| Formula | Space group | Case | Method | Remark | Result |
|---|---|---|---|---|---|
| WRu2 | Fd-3m | on the lattice of NbRu2 | rSCAN | - | N(E) within ~0.2 eV of EF 1.357 states/eV per atom |
| VZrSe4 | #7 | (001) in-plane biaxial strain of +1.6%, no out-of-plane cell relaxation | SevenNet-l3i5 (machine-learned potential) | doubtful: it relaxed to a cell whose proportions differ from the given one's by over 8% | energy difference ΔE with respect to the unstrained lattice 4.623 meV atom⁻¹; half-trace of the in-plane stress tensor (compression negative) 2.063 GPa |